orthorhombic diantimony triselenide was studied in PBE0-1/3, where its theoretical E$_{g}$ equals 2.42 eV. Experimentally, Sb2Se3 (Pnma) has a band gap of 1.2 eV (orthorhombic). Within r2SCAN, Ni$_{2}$BC in Pm, monoclinic is found to have a cell length a of 3.283 angstrom, a unit-cell edge length b of 2.756 angstrom, a unit-cell edge length c of 3.889 angstrom, a crystallographic density D$_{x}$ of 7.294 g cm⁻³ and an average nearest-neighbour interatomic distance of 1.802 angstrom. Within v2-sregTM, Ti8C2N3 in C2/m (at 3 GPa) is found to have a DOS near E$_{F}$ (about ±0.4 eV) of 0.510 states/eV per atom. CrPS2 in C2/m was studied in r2SCAN, where its volume equals 18.4 Å3/atom. lanthanum sesquioxide in Pnma, orthorhombic was studied in r2SCAN, where its cell length a equals 6.297 angstrom, its unit-cell edge length b equals 3.595 angstrom, its unit-cell edge length c equals 13.95 angstrom, its crystallographic density D$_{x}$ equals 6.853 g cm⁻³, its average nearest-neighbour interatomic distance equals 2.417 angstrom and its smallest first-neighbour distance of oxygen equals 2.362 angstrom. Measurements on La2O3 (P-3m1) find a density of 6500 kg/m³. Within r2SCAN+D3(BJ)+SOC, NbAu4 in I4/mmm is found to have a DOS near E$_{F}$ (about ±0.2 eV) of 0.458 states/eV per atom. Within TM, RhCo2Ir2Al5 in P4/mmm is found to have a volume of 12.5 Å3/atom. Ir$_{3}$La$_{4}$Ge in Pmm2, orthorhombic (at p = 1.5 GPa) was studied in MACE-MPA-0 (machine-learned potential), where its volume equals 24.4 Å3/atom. CuPt-ordered Ga$_{2}$PAs in R3m, rhombohedral (at p = 1 GPa) was studied in PBEsol, where its electron band mass equals 0.10 m0. Within optB86b-vdW, Co$_{3}$Si in Pm$\bar{3}$m, cubic ((111)-layered antiferromagnetic order) is found to have a volume of 10.3 Å3/atom. Pd$_{3}$ScMg$_{2}$ in P4/mmm, tetragonal was studied in BEEF-vdW, where its DOS near E$_{F}$ (about ±0.2 eV) equals 0.467 states/eV per atom, its polycrystalline shear modulus in the Voigt-Reuss-Hill approximation equals 25.88 GPa, its Young's modulus (Voigt–Reuss–Hill average) equals 70.96 GPa, its elastic stiffness coefficient c$_{11}$ equals 106.4 GPa, its elastic stiffness coefficient c$_{12}$ equals 86.03 GPa and its elastic stiffness coefficient c$_{13}$ equals 84.19 GPa. SnMo$_{8}$ in I4/mmm, tetragonal was studied in r2SCAN, where its DOS near E$_{F}$ (about ±0.2 eV) equals 0.784 states/eV per atom.